Calculated properties

Compound	Space group	System	Theory	Radial distance R of the 4 nearest N atoms from Ti [Å]	Ti–N stretching force constant for the 4 nearest N neighbors [eV/Å²]
wurtzite InN	No. 186	substitutional Ti impurity at the In site (Ti$_\text{In}$), charge state +1	r2SCAN meta-GGA	1.96	9.2